DFT results

At the MACE-MPA-0 (machine-learned potential) level, Cd₂SnGeP₃As in Pc shows a volume per atom of 25.8 Å³ per atom.
According to GGA-PBEsol, TaNb₂VN₄ in Pmm2 (at 9 GPa) has a volume per atom of 9.9 Å³ per atom.
According to r²SCAN, ordered Cd₀.₂₅Hg₀.₇₅Te in I4̄2m (-2% biaxial strain in the (100) plane) has a volume per atom of 35.0 Å³ per atom.
According to PET-OMAD-S (machine-learned potential), NbIrCuAl in P4/nmm has a volume per atom of 14.2 Å³ per atom.
At the HSE level, Lu₂Rh₅B₄ in Fmmm shows a volume per atom of 13.1 Å³ per atom.
At the MACE-MPA-0 (machine-learned potential) level, ordered Mo₀.₂₅W₀.₇₅Rh₂ in Cm (Imm2 order) shows a volume per atom of 14.6 Å³ per atom.
At the AM05 level, Mg₂AlBiO₆ in R3 shows a volume per atom of 10.8 Å³ per atom.
At the GGA-PBEsol level, Zr₄Ir₃RhPt₄Zn₄ in P4̄3m shows a volume per atom of 15.8 Å³ per atom.
According to BEEF-vdW, V₆Ga₂C in P4/mmm has a volume per atom of 12.9 Å³ per atom.
At the r²SCAN level, Hf₇Co₆ in R3̄m shows a volume per atom of 15.7 Å³ per atom.
According to MACE-MPA-0+D3(BJ) (machine-learned potential), Ba₂AlTaO₆ in Fm3̄m has a volume per atom of 12.8 Å³ per atom.
At the r²SCAN level, Ni₂Au in P3̄m1 shows a volume per atom of 13.3 Å³ per atom.